| Formula | Symmetry | Theory | Remark | V/N [Å3/atom] |
|---|---|---|---|---|
| Ti3Mo2Co | P4/mmm | r2SCAN meta-GGA | - | 14.9 |
| Mn2ZrWO8 | Cmmm | r²SCAN+rVV10 | not the ground state | 11.4 |
| Zn5HgSe4Te2 | P31m, no. 157 | DFT (PBEsol) | - | 25.2 |
| ordered WAl0.5Ga0.5Se4 | Cm, no. 8 | DFT (PBEsol) | - | 20.9 |
| ordered Ba0.5Ca0.5TiO3 | Pmm2, no. 25 | HISS | - | 12.0 |
| Rb2HgGeSe4 | I-42m, no. 121 | r2SCAN meta-GGA | - | 30.2 |
| MnCu2Ga | Fm-3m, no. 225 | SevenNet-0 (machine-learned potential) | - | 13.2 |
| PdNiSn4 | P21/c | DFT (PBEsol) | - | 20.7 |
| HfPtSe3Te | P1, no. 1 | rVV10 | doubtful: it relaxed to a cell whose proportions differ from the given one's by over 8% | 25.9 |
| ordered K2AgAuSe1.5S0.5 | Imm2, no. 44 | HSE06 hybrid DFT | - | 27.3 |
| Sr4Al2InPbBi8 | Pmm2, no. 25 | DFT (PBEsol) | - | 29.3 |
| PtAuAg2 | C2/m, no. 12 | PET-MAD-S 1.6 (machine-learned potential) | - | 16.8 |
| W3P2N | P-62c, no. 190 | r2SCAN meta-GGA | - | 13.2 |
| Gd2BiO2 | Fmmm, no. 69 | PET-OMat-S (machine-learned potential) | - | 21.4 |
| ordered Hf0.75Zr0.25MoSi | Pm, no. 6 | r2SCAN meta-GGA | - | 16.6 |
| Lu3In3Te2Se4 | P1, no. 1 | PET-OMAD-S (machine-learned potential) | - | 28.1 |